DFT results

| Formula | Space group | Functional | Result |
|---|---|---|---|
| V2Ru3Ir3 | #187 | DFT (PBEsol) | mean density of states in a window of roughly ±0.2 eV centred on E_F 1.155 states/eV per atom; G_VRH 178.6 GPa; E_VRH 454.3 GPa; elastic stiffness coefficient c11 570.2 GPa; elastic stiffness coefficient c12 209.0 GPa; elastic stiffness coefficient c13 204.1 GPa |
| BaLaNi2Bi2 | P-3m1 | LDA (VWN) | mean density of states in a window of roughly ±0.2 eV centred on E_F 0.774 states/eV per atom |